First-principles data

binary-encounter-Bethe (BEB) theory on Hartree-Fock orbitals with an ωB97M-V threshold run on gaseous PF4, name: phosphorus tetrafluoride (remark: not checked against measurements) finished: total electron-impact ionization cross section at 12 eV = 0.0569 Å², total electron-impact ionization cross section at 15 eV = 0.181 Å², total electron-impact ionization cross section at 20 eV = 0.465 Å², total electron-impact ionization cross section at 30 eV = 2.15 Å², total electron-impact ionization cross section at 50 eV = 4.32 Å², total electron-impact ionization cross section at 70 eV = 5.35 Å²
B2GP-PLYP-D3(BJ)//ωB97X-D3(BJ) run on gas-phase dissociative ionization e⁻ + MoMe5 → MoMe4 + CH3⁺ + 2 e⁻ (remark: not checked against measurements) finished: thermochemical threshold energy at 0 K = 11.11 eV
ωB97M-V//r²SCAN+rVV10 run on H2S adsorption on NH2- and H-covered Si(100)-2×1, one NH2 and one H per dimer, all NH2 on the same side of the row, 0.85 intact molecules per nm² (remark: not checked against measurements) finished: adsorption energy (negative if bound) = -0.29 eV
HSE06-D3//r²SCAN+rVV10 run on imidazole adsorbed on amorphous HfO2 with 6.7 OH per nm², 0.84 intact molecules per nm² (remark: not checked against measurements; one small patch, and a learned potential made the glass) finished: adsorption energy (negative if bound) = -1.57 eV
r²SCAN run on an extra O atom in amorphous W36Si14N50, in one cell, at the highest saddle of the easiest endless path, with nearby atoms Si 1.80, W 2.03, W 2.13 Å away (remark: a learned potential made the glass) finished: Bader charge of O = -1.34 e, rough partial volume of O = 1.8 Å³, change in the cell's magnetic moment on adding O = 0.27 μB, largest displacement of a host atom (one of N) = 0.41 Å
scalar-relativistic r²SCAN run on two-atom system of uncharged He and F in free space, lowest state identified, spin-unrestricted SCF finished: net number of unpaired spins (0.25 Å apart) = 1, net number of unpaired spins (0.3 Å apart) = 1, net number of unpaired spins (0.35 Å apart) = 1, net number of unpaired spins (0.4 Å apart) = 1, net number of unpaired spins (0.45 Å apart) = 1, net number of unpaired spins (0.5 Å apart) = 1
r²SCAN+rVV10 on rescaled r²SCAN geometries run on NiAl (nickel monoaluminide) (space group Pm-3m), P bound to the Al vacancy, P with 8 Ni and 6 Al neighbors, incl. vacancy formation, μ_P from PH3 with H2 released, μ_Al from pure Al (remark: not checked against measurements) finished: solution energy (without zero-point energy) = 0.98 eV, solution energy (with zero-point energy from r2SCAN) = 0.78 eV
RPBE at r²SCAN's lattice run on β-trisilicon tetranitride, vacant N site next to B incorporated on the Si sublattice, defect charge 0, Cs point symmetry finished: mean distance from B to 3 N neighbours (for the defect's B) = 1.488 Å
r²SCAN+rVV10 run on (110) slab in vacuum with 16 cation layers cleaved from bulk rock-salt MgO (space group Fm-3m), adsorbate-free (remark: not checked against measurements) finished: surface stress along the cell's 2.96 Å edge (positive if tensile) = -4.75 N/m, surface stress perpendicular to the cell's 2.96 Å edge (positive if tensile) = 6.95 N/m, magnitude of the shear surface stress along the cell's 2.96 Å edge = 0.00 N/m
r²SCAN+rVV10 run on one W atom on free-standing monolayer 1H-MoSe2 with a vacancy of one Mo and three of its Se neighbours (cut from the upper face), where it lands from above finished: Bader charge of W = 0.88 e, Hirshfeld moment of W = 0.00 μB, net spin moment = 0 μB, shortest W-Se distance = 2.48 Å, shortest W-Mo distance = 2.64 Å
RPBE//r²SCAN+rVV10 run on fluorinated TiO2(110) (rutile, rearranged, with terminal F and μ-F) + 1.7 adsorbed HF per nm², removal of one surface atom as H2O(g), lateral cell area of 1.15 nm² (remark: not checked against measurements; a rebuilt layer, which a real surface needn't reach; an upper bound; sensitive to the slab's thickness) finished: removal energy (at the easiest site found, with any ligands taken from the surface) = 0.93 eV
PBEsol on r²SCAN geometries run on Mo substituted at the Ti position in non-crystalline Ti47N33O20, averaged over sites (remark: not checked against measurements; a learned potential made the glass) finished: substitution energy (against bulk Mo and bulk Ti) = 2.37 eV
BEEF-vdW on rev-vdW-DF2 geometries run on bare rutile SnO2(110), ordered monolayer of the thiol C4H10S (R-SH → RS* + H*, R = butyl, H* on a surface anion) (remark: not checked against measurements; sensitive to the slab's thickness; a small difference, which magnifies errors; at one density or more, the slab's gap closes, so charge may pass between its sides) finished: reaction energy per added molecule (on going from 3.11 to 4.66 per nm², negative if favourable) = 0.0 eV
r²SCAN run on InGaZnO4 in the amorphous state, O atom (bonded to 1 In, 1 Ga and 2 Zn; 3.94 Å from the defect) at an O vacancy (charge 0; the missing O was bonded to 1 In, 1 Ga and 2 Zn; nearest metals Ga at 1.7 Å, Zn at 1.8 Å, Zn at 2.3 Å, In at 2.4 Å and Zn at 3.2 Å) (remark: not checked against measurements; a learned potential made the glass; with the core hole its sign may differ) finished: initial-state O 1s binding-energy shift (relative to its element's mean in the defect-free film) = -0.23 eV, initial-state O 1s binding-energy shift (relative to the same atom without the defect) = -0.10 eV
B2GP-PLYP-D3(BJ)//ωB97X-D3(BJ) run on vapor-phase elimination of atomic Cl from TiF2Cl2 to give TiF2Cl (remark: not checked against measurements) finished: bond dissociation energy at 0 K = 4.00 eV
transition-state theory on ωB97M-V//r²SCAN+rVV10 run on amorphous Al2O3 with 7.2 OH per nm², reaction [C2H5S]* + Mo(CO)6 → [C2H5S]Mo(CO)5* + CO at a full inhibitor layer of ethanethiol (bound by EtSH + OH* → C2H5S* + H2O; 4.5 per nm²), less one molecule per cell,, 1.11 nm² cell, gas at 10 Pa (remark: not checked against measurements; one patch of a glass that a learned potential made; the slab has a lower form; with estimated vibrations) finished: Arrhenius activation energy of the reaction from the adsorbed state (250 °C) = 1.26 eV, log10 of the rate constant of the reaction from the adsorbed state in s⁻¹ (250 °C) = 0.5, log10 of the reverse rate constant in s⁻¹ (250 °C) = 5.8, log10 of the reaction probability per collision (250 °C) = -9.8
TASK run on dangling bond on a Si atom back-bonded to three Si atoms, with Cl added, near the interface between Al2O3 and Si(001), 0.9 Å deep in Si, interface 1, top Al2O3/Si(001) interface (remark: one site in one model; one charge is only metastable; a lower structure may be missing; the passivant also bonds to other atoms; the passivant doesn't stay bonded at the defect; the defect moves or rebonds away from this site; the same calculation in HSE06 missed its lab check) finished: transition level above valence band of Si (0/-2) = 1.08 eV
r²SCAN ΔSCF on HSE06 geometries run on Si0.75Ge0.25(001)/SiO2 heterostructure with the Si0.75Ge0.25 epitaxially strained to Si, Ge atom (bonded to 4 Si at 2.41 to 2.66 Å; 2.4 Å from the defect's centre; 2.3 Å into the Si0.75Ge0.25 from the interface) at a Ge vacancy (charge 0; 0.5 Å into the Si0.75Ge0.25 from the interface) in a stack (remark: atoms' shifts narrowly missed their lab check; one small model of the interface; the alloy is an ordered stand-in; atoms move off their sites) finished: core-level Ge 2p binding-energy shift (relative to the mean line inside the Si0.75Ge0.25 without the defect) = 0.00 eV
CCSD(T)-corrected RPA+rSE//r²SCAN+rVV10 run on HF on suspended monolayer hexagonal BN, 0.74 intact molecules per nm² (remark: not checked against measurements) finished: adsorption energy (negative if bound) = -0.15 eV
B2GP-PLYP-D3(BJ)//ωB97X-D3(BJ) run on the gas-phase dissociative electron attachment e⁻ + NiF(OH) → NiF⁻ + OH (remark: not checked against measurements; a ground state's spin is unsure) finished: thermochemical threshold energy at 0 K = 2.72 eV
transition-state theory on r²SCAN+rVV10 run on bare TiN(100) slab, RuO4 adsorbed on a full inhibitor layer of pivalic acid (bound by tBuCOOH → C5H9O2* + ½ H2; 3.9 per nm²), at a gas pressure of 10 Pa, in a 1.78 nm² simulation cell (remark: not checked against measurements; each molecule is taken to wait as the bound ion; its electronic state is in doubt; the adsorbed precursor is ionized, so this holds only at about one per cell; the reference layer relaxed to a lower form; with estimated vibrations) finished: log10 of the equilibrium fractional coverage by the intact molecule, ignoring reactions (250 °C) = -1.7
HSE06 run on wurtzite AlN with germanium substituted on 6.25% of cation sites and a compensating cation-vacancy concentration of 2.08% of cation sites, unstressed, disorder represented by a single Al44Ge3N48 quasirandom cell finished: static permittivity perpendicular to c (at fixed strain) = 7.88, static permittivity along c (at fixed strain) = 10.00
HSE06 (relaxed in HSE06) run on vacant O site in amorphous In–Zn oxide (In:Zn = 1:3), S5 (153-atom structural model) (remark: a learned potential made the glass; not checked against measurements; the RPA puts such levels lower in energy) finished: transition level below conduction band (+2/0, between each charge's most stable site) = -0.05 eV
r²SCAN run on wurtzite Al0.75Sc0.25N with Ca on 6.25% of the cation sites and compensating vacancies on 2.08% of the N sites, zero stress, single Al33Sc12Ca3N47 SQS, monodomain state (remark: not checked against measurements) finished: piezoelectric constant e33 = 2.76 C/m², piezoelectric constant e31 = -0.50 C/m², piezoelectric constant e15 = -0.31 C/m², piezoelectric constant e31,f of a clamped film = -2.02 C/m²